Simulation summary

compound & space group & case & method & result \\
\hline
MnTiCaSrO$_6$ & Pmmm & - & PBEsol & first-shell Ti bond distance (max.) 1.930 Å \\
TiSi & Cmmm & +4.5% equibiaxial strain in (001) & PBE & first-shell Ti bond distance (max.) 2.916 Å; lattice strain Δd/d$_0$ of the (001) planes -3.741 % \\
NiCo$_2$Ti$_3$Si$_3$ & Amm2 & +1.5% equibiaxial strain in (001) & PBE & first-shell Ti bond distance (max.) 3.148 Å; lattice strain Δd/d$_0$ of the (001) planes -1.111 % \\
ordered TiSi$_{0.5}$Ge$_{0.5}$ & Pmmm & +1% equibiaxial strain in (001) & PBE & first-shell Ti bond distance (max.) 2.912 Å; lattice strain Δd/d$_0$ of the (001) planes -1.246 % \\
C54-TiSi$_2$ & - & - & PBE & first-shell Ti bond distance (max.) 2.787 Å \\
NbTi3O8 & Immm & -0.5% biaxial strain in the (001) plane & PBEsol & first-shell Ti bond distance (max.) 1.992 Å; lattice strain Δd/d$_0$ of the (001) planes 0.209 % \\
TiSe$_2$O$_6$ & P2$_1$/c & +3% equibiaxial strain in (100) & PBE & first-shell Ti bond distance (max.) 1.975 Å; lattice strain Δd/d$_0$ of the (100) planes -1.625 % \\
TiTaO4 & Cmmm & -0.5% biaxial strain in the (100) plane & PBEsol & first-shell Ti bond distance (max.) 1.993 Å; lattice strain Δd/d$_0$ of the (100) planes 0.177 % \\
ordered Zr$_{0.5}$Ti$_{0.5}$O$_2$ & Pmn2$_1$ & - & PBEsol & first-shell Ti bond distance (max.) 1.995 Å \\
TiMoSi4 & F222 & -1% uniaxial strain along [100] & PBEsol & first-shell Ti bond distance (max.) 3.174 Å; mean transverse strain ε$_{trans}$ 0.168 % \\
Sr3ZrTi2O9 & Cmmm & -2.25% biaxial strain in the (001) plane & r2SCAN & first-shell Ti bond distance (max.) 2.035 Å; lattice strain Δd/d$_0$ of the (001) planes 1.325 % \\
HfTi3Si4 & P21/m & -1.5% uniaxial strain along [100] & r2SCAN & first-shell Ti bond distance (max.) 2.818 Å; mean transverse strain ε$_{trans}$ 0.355 % \\